Calculated properties

HfO2 in Pca21, Ti on Hf's site next to Zr on Hf's site, charge -1, spin 1/2, about C1 symmetry, nucleus: O with 2 Hf at 2.02 to 2.10 Å and 1 Ti at 2.10 Å, 2.1 Å from the atom with the most spin
functional: PBEsol on HSE06 geometries
remark: the electron may be partly the host's own
isotropic hyperfine parameter a for ¹⁷O: 3.32 MHz
¹⁷O anisotropic HFCC A_aniso (A∥ = A_iso + 2A_aniso): -1.46 MHz
oxygen-17 quadrupole coupling constant (QCC): 1.34 MHz
site spin magnetisation (Voronoi-cell integration): 0.010 electrons

corundum (Al2O3), Zr–Cl defect pair (Zr_Al–Cl_O), charge +1, spin 1/2, about C1 symmetry, nucleus: O with 3 Al at 1.80 to 1.96 Å and 1 Zr at 2.02 Å, 2.02 Å from the atom with the most spin
functional: HSE06 hybrid DFT
isotropic hyperfine parameter a for ¹⁷O: 0.31 MHz
¹⁷O anisotropic HFCC A_aniso (A∥ = A_iso + 2A_aniso): -6.13 MHz
oxygen-17 quadrupole coupling constant (QCC): 2.25 MHz
electric field gradient asymmetry parameter: 0.39
site spin magnetisation (Voronoi-cell integration): 0.060 electrons
spin-up minus spin-down p occupation in the atom's PAW sphere: 0.016 electrons

β-Ga2O3 in C2/m, Cl on O's site next to Li on Ga's site, charge 0, spin 1/2, on the Ga site with 4 O at a mean 1.84 Å and the O site with 3 Ga at a mean 1.91 Å, about C1 symmetry, nucleus: O with 3 Ga at 1.86 to 2.02 Å, 2.45 Å from the atom with the most spin
functional: r2SCAN on HSE06 geometries
remark: in a test radical the isotropic part was over 25% off the all-electron value
isotropic hyperfine parameter a for ¹⁷O: -46.2 MHz
¹⁷O anisotropic HFCC A_aniso (A∥ = A_iso + 2A_aniso): -32.6 MHz

monoclinic ZrO2 in P2_1/c, vanadium substitutional on Zr, charge 0, spin 1/2, about C1 symmetry, nucleus: O with 1 V at 1.76 Å and 2 Zr at 2.27 to 2.28 Å, 1.76 Å from the atom with the most spin
functional: HSE06 hybrid DFT
isotropic hyperfine parameter a for ¹⁷O: 8.53 MHz
¹⁷O anisotropic HFCC A_aniso (A∥ = A_iso + 2A_aniso): 3.46 MHz
oxygen-17 quadrupole coupling constant (QCC): -1.82 MHz
electric field gradient asymmetry parameter: 0.54
site spin magnetisation (Voronoi-cell integration): -0.046 electrons
s-orbital spin population in the atom's PAW sphere: -0.002 electrons

HfZrO4 in Pc, La on Zr's site next to a vacancy of O, polar orthorhombic phase, Hf and Zr in alternate (001) planes, charge 0, spin 1/2, on the O site with 1 Hf and 2 Zr at a mean 2.11 Å, about C1 symmetry, nucleus: O with 2 Zr at 2.13 to 2.27 Å and 2 Hf at 2.14 to 2.17 Å, 2.17 Å from the atom with the most spin
functional: PBEsol on HSE06 geometries
isotropic hyperfine parameter a for ¹⁷O: -10.4 MHz
¹⁷O anisotropic HFCC A_aniso (A∥ = A_iso + 2A_aniso): -1.07 MHz
oxygen-17 quadrupole coupling constant (QCC): -1.45 MHz
site spin magnetisation (Voronoi-cell integration): 0.009 electrons

HfSiO4 in I41/amd, La on Hf's site next to P on Si's site, charge +1, spin 1/2, about C2v symmetry, nucleus: O with 1 Si at 1.61 Å and 2 Hf at 2.09 to 2.34 Å, 4.18 Å from the atom with the most spin, mean of 2 alike
functional: DD-PBE0 on HSE06 geometries
isotropic hyperfine parameter a for ¹⁷O: -7.68 MHz
¹⁷O anisotropic HFCC A_aniso (A∥ = A_iso + 2A_aniso): -13.0 MHz
oxygen-17 quadrupole coupling constant (QCC): 3.39 MHz
site spin magnetisation (Voronoi-cell integration): 0.075 electrons

α-quartz SiO2 in P3_221, S–C defect pair (S_O–C_O), charge +1, spin 1/2, about C1 symmetry, nucleus: O with 2 Si at 1.60 to 1.62 Å, 2.73 Å from the atom with the most spin
functional: HSE06 hybrid DFT
isotropic hyperfine parameter a for ¹⁷O: -21.6 MHz
¹⁷O anisotropic HFCC A_aniso (A∥ = A_iso + 2A_aniso): -3.12 MHz
oxygen-17 quadrupole coupling constant (QCC): -5.22 MHz
electric field gradient asymmetry parameter: 0.11
site spin magnetisation (Voronoi-cell integration): 0.021 electrons
s-orbital spin population in the atom's PAW sphere: 0.003 electrons

rutile TiO2 in P42/mnm, Cr on Ti's site, charge +1, spin 1/2, about C1 symmetry, nucleus: O with 1 Cr at 1.91 Å and 2 Ti at 1.96 to 1.99 Å, 1.91 Å from the atom with the most spin
functional: r2SCAN on HSE06 geometries
remark: in a test radical the isotropic part was over 25% off the all-electron value
isotropic hyperfine parameter a for ¹⁷O: 1.52 MHz
¹⁷O anisotropic HFCC A_aniso (A∥ = A_iso + 2A_aniso): -5.10 MHz